compound & symmetry & theory & work function [eV] \\
\hline
(0001)-oriented hexagonal V₅B₁₂ surface & P6/mmm, No. 191 & DFT (r2SCAN) & 6.53 \\